polar o-phase (Pca21) HfO2 (001) film with 8 layers of metal ions and vacuum on both sides, polar axis ∥ c, bare, relaxed in-plane cell, as-cut areas, +/− faces defined by as-cut P by r2SCAN+rVV10 (remark: not checked against measurements; the film left that phase as it relaxed, and what it became depends on the search) → surface excess energy per unit area relative to the parent crystal, averaged over both sides 1.683 J/m^2, energy measured from that of the bulk P21/c monoclinic structure 388.8 meV per cation, E_vac(P+ face) − E_vac(P− face) 0.00 eV
polar o-phase (Pca21) ZrO2 (001) film with 6 layers of metal ions and vacuum on both sides, polar axis: c, cell area: 27 Å², HCl uptake: 1 per face per cell, face labels: as-cut polarization by r2SCAN on r2SCAN+rVV10 geometries (remark: not checked against measurements; the film left that phase as it relaxed, and what it became depends on the search) → slab energy in excess of the bulk crystal and free HCl at 0 K, divided by the total area of both surfaces 0.605 J/m^2, relative energy ΔE taking the bulk m-phase (P21/c) and isolated HCl at 0 K as zero 218.0 meV per cation